Computed values

tetragonal Ca$_3$ZnON$_2$ [P4/mmm], absolute temperature 600 K / r²SCAN / frequency below which heat is carried (50%): 93 cm-1 / frequency below which heat is carried (90%): 297 cm-1
TaW3 [Fm-3m], at 600 K / r²SCAN / frequency below which heat is carried (50%): 125 cm-1 / frequency below which heat is carried (90%): 172 cm-1
kusachiite (bismuth cuprate), absolute temperature 300 K / r²SCAN / frequency below which heat is carried (50%): 35 cm-1 / frequency below which heat is carried (90%): 101 cm-1
BiTeSe [C2/m], at 600 K / r2SCAN+rVV10 / frequency below which heat is carried (50%): 25 cm-1 / frequency below which heat is carried (90%): 61 cm-1
orthorhombic Ba$_2$MgSb$_2$ [Ibam], absolute temperature 600 K / r2SCAN+rVV10 / frequency below which heat is carried (50%): 33 cm-1 / frequency below which heat is carried (90%): 84 cm-1
cubic Ba$_2$InOsO$_6$ [Fm-3m], absolute temperature 600 K / r²SCAN / frequency below which heat is carried (50%): 77 cm-1 / frequency below which heat is carried (90%): 216 cm-1
alpha-NbPt$_3$, absolute temperature 600 K / r²SCAN / frequency below which heat is carried (50%): 62 cm-1 / frequency below which heat is carried (90%): 132 cm-1
cubic Mn$_4$GeSe$_8$ [F-43m], absolute temperature 300 K / r²SCAN / frequency below which heat is carried (50%): 28 cm-1 / frequency below which heat is carried (90%): 94 cm-1
Sr6GeO8 [Fm-3m], at 300 K / r²SCAN / frequency below which heat is carried (50%): 52 cm-1 / frequency below which heat is carried (90%): 159 cm-1
monoclinic Na$_3$Mn$_2$SbO$_6$ [C2/m], absolute temperature 600 K / r2SCAN+U / frequency below which heat is carried (50%): 71 cm-1 / frequency below which heat is carried (90%): 209 cm-1
trigonal CaZn$_2$Sb$_2$ [P-3m1], absolute temperature 300 K / r2SCAN+rVV10 / frequency below which heat is carried (50%): 40 cm-1 / frequency below which heat is carried (90%): 89 cm-1
monazite-type praseodymium(III) phosphate, absolute temperature 600 K / r²SCAN / frequency below which heat is carried (50%): 64 cm-1 / frequency below which heat is carried (90%): 276 cm-1